Simulation summary

Task: estimate the DFT-r2SCAN result for Ca2Fe3RuSi2P2 (C2).
Answer: mean distance from Fe to its 4 nearest neighbours 2.236 Å and mean distance from Ru to its 4 nearest neighbours 2.303 Å